According to r2SCAN+U, Fe2Zn11O14 (R3m) has a density of 5.59 g/cm³ and an energy above competing phases of 21 meV/atom.

At the r2SCAN+rVV10 level, AlZn3Sb3 (P3) shows a density of 5.90 g/cm³, an energy above competing phases of 48 meV/atom, a cohesive energy of 2.51 eV/atom and a states at Fermi level of 0.12 per eV per atom.